Simulation summary

Compound	Symmetry	System	Theory	Remark	Result
SrCa2LaPt	P4/mmm	neutral Ca vacancy, Ca-rich	r2SCAN meta-GGA	ends as Sr on Ca's site beside a vacancy of Sr	ΔE_f 1.1 eV
sodium lithium iron phosphide (NaLiFe2P2)	P4mm	-	r2SCAN+SOC	-	magnetic anisotropy constant K 0.019 MJ/m³; MAE 0.0057 meV per magnetic atom
Bi1 S3 Sb3 Te3	Cm	electron carriers	HSE06+SOC	-	peak relaxation-time-normalized power factor at 900 K with S at least 100 μV K⁻¹ in absolute value 26 ×10¹⁰ W/(m K² s)
Sr3Mn2ScO9	P-3m1	-	r2SCAN meta-GGA	-	Weiss temperature -67 K
Tl5AuCl8	I-4	-	r2SCAN+rVV10	-	principal EFG component V_zz at the Au site 1.59 ×10²¹ V/m²; η_Q(Au) 0.00; magnitude of the Au quadrupole coupling constant 21.0 MHz; position of the highest-frequency peak in the gold NQR spectrum 10.5 MHz
Zr-Ir-Pd compound Zr3Ir2Pd	Cmmm	193Ir Mössbauer spectrum	r2SCAN meta-GGA	-	quadrupole splitting (QS) at the Ir site -0.73 mm/s; principal EFG component V_zz at the Ir site -4.72 ×10²¹ V/m²; η_Q(Ir) 0.14
Ag1 Cu1 Hg1 S4 Si1	I-4	-	r2SCAN meta-GGA	-	one-dimensional rms displacement of Ag atoms at 298 K 0.164 Å; one-dimensional rms displacement of Cu atoms at 298 K 0.139 Å; one-dimensional rms displacement of Hg atoms at 298 K 0.156 Å; one-dimensional rms displacement of Si atoms at 298 K 0.091 Å; one-dimensional rms displacement of S atoms at 298 K 0.109 Å
potassium protactinium plutonium oxide (K2PaPuO6)	P4/mmm	-	r2SCAN meta-GGA	-	magnetic moment per atom 0.0 μB/atom